Q: What does TASK give for O vacancy near the amorphous Al$_{2}$O$_{3}$/amorphous InGaZn$_{4}$O$_{7}$ interface (1.9 Å from interface 1 in a-Al$_{2}$O$_{3}$, coordinated by 4 Al) (remark: one site in one model; shallow levels aren't counted; a lower structure may be missing)?
A: The equilibrium charge state over the entire bandgap of amorphous InGaZn$_{4}$O$_{7}$ is 2 e.